Computed values

Q: What does r²SCAN give for Sr2Cu2TeSeF2 (space group #99) (remark: has imaginary modes)?
A: The most imaginary phonon frequency is -18 cm-1, the highest phonon frequency is 367 cm-1 and the highest longitudinal phonon frequency at gamma is 367 cm-1.

Task: estimate the r2SCAN+U result for Ag2NiScF7 (space group #44) (remark: has imaginary modes).
Answer: most imaginary phonon frequency -27 cm-1, highest phonon frequency 596 cm-1 and highest longitudinal phonon frequency at gamma 584 cm-1